Calculations on PaRbS<sub>3</sub> in I4/mcm, #140 with DFT (r2SCAN) yield a ΔE vs. competing phases of -64 meV/atom. Calculations on ScOCl (scandium oxychloride) in P4/nmm, #129 with rev-vdW-DF2 yield a magnetization M of 0.00 μ_B/atom. Calculations on BeCu<sub>2</sub>GeSe<sub>4</sub> in I-42m, #121 with DFT (r2SCAN) yield a magnetization M of 0.00 μ_B/atom. Calculations on VCr<sub>3</sub>S<sub>4</sub> in P-1, #2 with DFT (r2SCAN) yield a maximum local moment m<sub>max</sub> of 3.33 μB, a spontaneous magnetization of 0.00 T and an energy gain of the FM state over the most stable alternative spin configuration of -160 meV per magnetic atom. Calculations on NbMnLi<sub>3</sub>O<sub>5</sub> in P-1, #2 with r2SCAN+U yield a crystal density of 4.19 g/cc and a ΔE vs. competing phases of 50 meV/atom. With DFT (r2SCAN), we obtain for Sn<sub>5</sub>Cs<sub>4</sub> in I4mm, #107 a crystal density of 4.17 g/cc, a ΔE vs. competing phases of 118 meV/atom and a cohesive energy of 2.38 eV per atom. With DFT (r2SCAN), we obtain for Ac<sub>2</sub>O<sub>2</sub>S in P-3m1, #164 a calculated E<sub>g</sub> of 3.45 eV. Calculations on NbZrO<sub>4</sub>F in P222<sub>1</sub>, #17 with hybrid DFT (HSE06) yield a calculated E<sub>g</sub> of 4.71 eV. With r2SCAN with spin-orbit coupling, self-consistent, we obtain for Bi<sub>2</sub>MnSr<sub>2</sub> in P-6m2, #187 a self-consistent r2SCAN magnetocrystalline anisotropy constant K of 0.54 MJ/m³ and a magnetocrystalline anisotropy energy (MAE) per magnetic atom from self-consistent r²SCAN calculations of 0.586 meV. Calculations on Ni<sub>2</sub>Co<sub>15</sub>Ca<sub>2</sub> in R-3m, #166 with DFT (PBE) yield a volume per atom of 12.8 Å^3/atom. Calculations on Cd<sub>2</sub>B<sub>2</sub>O<sub>5</sub> (cadmium pyroborate) in P-1, #2 with r2SCANh yield a ΔE<sub>f</sub> of -2.07 eV per atom. With hybrid DFT (HSE06), we obtain for AgAuF<sub>4</sub> (silver tetrafluoroaurate) in P4/mbm, #127 a calculated smallest direct band-gap energy E<sub>g</sub>,dir of 2.94 eV. Calculations on Li4Cr2TcO7 in P1 with r2SCAN+rVV10 yield a crystal density of 4.72 g/cc, a ΔE vs. competing phases of 28 meV/atom and a cohesive energy of 5.15 eV per atom. With r2SCAN+rVV10, we obtain for TaIrRbO<sub>6</sub> in Imm2, #44 a degree of spin polarisation of a current flowing in the best direction of 0.0 %, a max. AM spin splitting of 0.00 eV, an average altermagnetic (AM) splitting of opposite-spin bands of 0.000 eV and an energy gain of the most stable altermagnetic configuration over the lowest non-altermagnetic one of -24.9 meV per magnetic atom. With DFT (r2SCAN), we obtain for TiTaCo4Ge2 in P4/mmm a volume per atom of 12.6 Å^3/atom. Calculations on ordered Cs<sub>0.5</sub>Rb<sub>0.5</sub>Sn in C2/c, #15 with hybrid DFT (HSE06) yield a calculated smallest direct band-gap energy E<sub>g</sub>,dir of 1.42 eV. Calculations on TmMg4Tl5 in P4/m with a learned potential, which relaxed it where DFT didn't yield a MLIP-relaxed volume of 23.51 Å^3/atom, a formation energy from geometry optimization with a machine learning interatomic potential alone of -0.174 eV per atom and an energy above the convex hull after relaxation with a machine-learned potential alone of 23 meV/atom. With r2SCAN+U+rVV10, we obtain for VMn<sub>2</sub>Br<sub>6</sub> in Pnnm, #58 a volume per atom of 25.9 Å^3/atom. Calculations on MgH<sub>2</sub> (magnesium hydride) in Fd-3m, #227 with hybrid DFT (HSE06) yield a ΔE<sub>f</sub> of -0.16 eV per atom. In experiments on MgH2 (rutile type, P42/mnm), the formation enthalpy is -74.5 kJ/mol (298 K). With DFT (PBE), we obtain for Sc5In3 in P63/mcm a crystal density of 4.90 g/cc, a ΔE vs. competing phases of 39 meV/atom, a cohesive energy of 3.80 eV per atom and an electronic DOS g(E<sub>F</sub>) of 1.31 per eV per atom. With DFT (PBE), we obtain for Cs3Rb3Br4Cl2 in C2/m a ΔE<sub>f</sub> of -1.85 eV per atom. Calculations on BaPtF<sub>6</sub> (barium hexafluoroplatinate) in R-3, #148 with HSEsol yield a calculated smallest direct band-gap energy E<sub>g</sub>,dir of 5.07 eV, a crystal density of 6.62 g/cc and a ΔE vs. competing phases of -206 meV/atom. With r2SCAN+rVV10, we obtain for HfNCl (hafnium nitride chloride) in P3m1, #156 a crystal density of 6.93 g/cc, a ΔE vs. competing phases of 279 meV/atom and a cohesive energy of 6.18 eV per atom. Calculations on Fe<sub>2</sub>CoGeO<sub>6</sub> in R3, #146 with r2SCAN+U yield a crystal density of 5.63 g/cc and a ΔE vs. competing phases of 20 meV/atom. Calculations on Mn<sub>2</sub>Zr<sub>2</sub>N in P-3m1, #164 with r2SCAN+rVV10 yield a magnetization M of 0.00 μ_B/atom. Calculations on RbSbS<sub>3</sub> in P2<sub>1</sub>, #4 with HSEsol yield a calculated E<sub>g</sub> of 2.49 eV. Calculations on C14 YMg2 in P63/mmc with DFT (r2SCAN) yield a crystal density of 2.92 g/cc, a ΔE vs. competing phases of -6 meV/atom, a cohesive energy of 2.62 eV per atom and an electronic DOS g(E<sub>F</sub>) of 0.90 per eV per atom. With DFT (r2SCAN), we obtain for FeNiLi<sub>2</sub>O<sub>4</sub> in P2<sub>1</sub>, #4 a ΔE<sub>f</sub> of -1.67 eV per atom. With DFT (r2SCAN), we obtain for BaTeO<sub>3</sub> (barium tellurite) in R3m, #160 a ΔE<sub>f</sub> of -2.01 eV per atom. With r2SCAN+U+rVV10, we obtain for Fe<sub>3</sub>K<sub>2</sub>F<sub>8</sub> in R-3, #148 a ΔE<sub>f</sub> of -2.67 eV per atom. Calculations on Pt<sub>4</sub>CsSi<sub>4</sub> in I4/m, #87 with DFT (r2SCAN) yield a crystal density of 9.86 g/cc, a cohesive energy of 5.26 eV per atom and an electronic DOS g(E<sub>F</sub>) of 0.231 per eV per atom. Calculations on SOCl<sub>2</sub>·H<sub>2</sub>O in P2<sub>1</sub>, #4 with DFT (r2SCAN) yield a magnetization M of 0.00 μ_B/atom.